DFT results

A neutral vacancy on the sulfur sublattice (VS) (site 5 of 6) in S6 Sn3 Te2 Ti1 (space group No. 156) (36-atom supercell) was studied in rVV10, where its near-Fermi-level density of states (DOS, window half-width ≈ 0.4 eV) equals 0.351 states/eV per atom. Within HSE06, the (100) Co2 Sc2 Si1 surface (space group No. 15) (12.7 Å slab) is found to have a near-Fermi-level density of states (DOS, window half-width ≈ 0.2 eV) of 0.613 states/eV per atom. the (110) Au2 Nb2 Rh1 surface (space group No. 71) (9.3 Å slab) was studied in HSE06 (remark: doubtful: it includes the strain energy of another functional's geometry), where its surface energy γ equals 1.7 J m⁻². Within r²SCAN, a substitutional arsenic impurity at the tin site (AsSn) in In2 S1 Sn1 (space group No. 122) (1 in every 8 substituted) is found to have a lattice parameter a of 6.229 Å, a c-axis lattice parameter of 12.73 Å, an average distance from the dopant site to its 4 nearest neighbors of 2.693 Å and a ΔV/V (per-atom volumes) of -0.684 %. Au2 Sb5 Se6 Si1 (space group No. 1) (closely spaced dopants) was studied in PBEsol (remark: doubtful: the reference from which the result counts may be unsound), where its energy change ΔE on forming the pair from isolated defects equals -0.102 eV. F6 Fr2 Na1 Rh1 (space group No. 225) was studied in LDA, where its calculated widest gap in the density of states around E<sub>F</sub> equals 1.706 eV and its calculated gap between the highest occupied and lowest unoccupied levels equals 1.706 eV. A substitutional nickel impurity at the cobalt site (NiCo) in Co1 Si4 (space group No. 139) (1 in every 5 substituted) was studied in AM05 (remark: doubtful: it includes the strain energy of another functional's geometry), where its energy of substitution equals 0.8 eV. A sheet of Bi3 In1 Sb2 Te9 was studied in vdW-DF-cx (remark: doubtful), where its electron affinity (EA) equals 4.6 eV. A (110) film of In2 Te1 (thickness: approx. 12 Å) was studied in rMS-RPBEl, where its near-Fermi-level density of states (DOS, window half-width ≈ 0.2 eV) equals 0.343 states/eV per atom. A sheet of Pb2ZnO2Cl2 (space group C2/m) (1 layer) was studied in vdW-DF-cx, where its ionization energy equals 5.8 eV. Ba3 O9 Sn2 Ta1 (space group No. 123) was studied in r²SCAN, where its near-Fermi-level density of states (DOS, window half-width ≈ 0.4 eV) equals 0.103 states/eV per atom. Within r2SCAN+SOC, Zr2Hf4SeS (space group Amm2) is found to have a formation energy from the elements of -0.8 eV/atom. Within r²SCAN, the (10-10) surface of ScNb2B6 (space group P6/mmm) (13.9 Å film) is found to have a vacuum work function of 4.9 eV. A substitutional sodium impurity at the aluminum site (NaAl) in Al2 Mg1 O4 (space group No. 63) (1 in every 12 substituted) was studied in PBEsol, where its energy of substitution equals 8.1 eV. A substitutional gallium impurity at the zinc site (GaZn) in Al4 Fe3 Zn1 (space group No. 123) (1 in every 4 substituted) was studied in PBEsol+DMFT, where its largest long-lived d-shell local moment in the paramagnetic state equals 1.237 μB and its largest instantaneous d-electron local moment equals 1.986 μB. Within LDA, the (001) Ga1 Mn1 Sn1 surface (space group No. 139) (18.3 Å slab) is found to have a near-Fermi-level density of states (DOS, window half-width ≈ 0.2 eV) of 0.843 states/eV per atom, a spin polarization around the Fermi energy of -17.02 % and a max. atomic spin moment m<sub>s</sub> of 2.069 μB.